Computed values

GGA-PBE predicts that Lu2TaNbO8 (C2, monoclinic) has a hole eff. mass (directional harmonic avg.) of 1.855 mₑ. SCAN gives Pb3SnTi2O9 (Pmm2, orthorhombic) a calculated energy gap of 2.49 eV.